Computed values

- HfTiInAl in P4mm: HSE E_form -0.32 eV atom⁻¹